DFT results

BeCuSn2As4 (I-42m, #121) / HSE06 / V/N: 23.0 A^3/atom
ordered Ga0.8Al0.2As (I-4, #82) / LDA / harmonic mean of the directional hole effective masses: 0.113 mₑ
Sr2SbSnP (P2_1/m, #11), using the Sr2SbSnAs cell parameters / HSE06 / calculated energy band gap: 0.75 eV
Cd5SSe4 (I-4) / PET-OMat-S (machine-learned potential) / G_H: 15.56 GPa / polycrystalline Young's modulus (Hill): 41.91 GPa / c11: 62.63 GPa / c12: 34.73 GPa / c13: 39.62 GPa / c33: 57.77 GPa
ZrAgAl (P-6m2), -1.5% uniaxial strain along [0001] / HSE06 / V/N: 18.5 A^3/atom
InAl2NAs2 (Imm2, #44), biaxially strained by -0.75% in the (100) plane / PET-OMat-S (machine-learned potential) / ΔE vs. the undeformed cell: 1.255 meV atom⁻¹ / avg. in-plane stress (+ = tension): -1.292 GPa
SrAu2MgSn (I-4m2, #119) / vdW-DF2 / electronic DOS in a window of about ±0.2 eV centered on the Fermi energy: 0.591 states/eV per atom
Sr4Sb2O (I4mm, #107), biaxially strained by +1.2% in the (001) plane / r²SCAN / out-of-plane strain normal to (001): -1.041 %
HfTiAgCu (P4mm) / PBEsol (remark: without LO-TO splitting) / highest-frequency Γ mode without LO–TO splitting: 251 cm⁻¹
ordered Ta0.5Nb0.5Mo3 (P4/mmm, #123) / MS0 / V/N: 16.0 A^3/atom
ordered Hf0.5Zr0.5O2 (P-4m2, #115), under 10 GPa pressure / PBEsol / V/N: 10.5 A^3/atom
Ta2NbNi (P4/mmm, #123) / MACE-MPA-0 (machine-learned potential) / G_H: 43.71 GPa / polycrystalline Young's modulus (Hill): 122.2 GPa / c11: 269.4 GPa / c12: 188.1 GPa / c13: 155.9 GPa / c33: 255.7 GPa